First-principles data

compound  space group  case  functional  remark  substitution energy [eV]
WSi4C5  R3m  Nb substituting for W, 1 in 4  r2SCAN meta-GGA  -  -1.0
In2Ga3Al3P8  Pm  Ti substituting for Al (site 2 of 3), 1 in 6  DFT (PBEsol)  -  0.9
Ta3NbMoS10  Cm  Se substituting for S (site 7 of 10), 1 in 30  HSE06+D3(BJ)  doubtful: the cells may differ in a second way, such as a distortion that only some of them made, so their differences needn't come from the stated change  0.5
LaRu₂Zn₂C  P4/mmm  point defect Si_{C}, 1 of 4 replaced  SOGGA  doubtful: it includes the strain energy of another functional's geometry  -0.3
Cs2Mn3Se4  Ibam  Bi substituting for Mn (site 1 of 2), 1 in 12  r²SCAN+rVV10  not the ground state; doubtful: it includes the strain energy of another functional's geometry  2.5
Zn2SeTe  Pmm2  Cl substituting for Se (site 2 of 2), 1 in 6  PET-OMat-S+D3(BJ) (machine-learned potential)  -  0.5
Mg₄Ag₂Cu  R3̄m  point defect Ca_{Mg} (11-fold site), 1 of 16 replaced  DFT (PBEsol)  -  0.1
Li8N2Te  I41md  As substituting for Te, 1 in 4  DFT (PBEsol)  -  1.7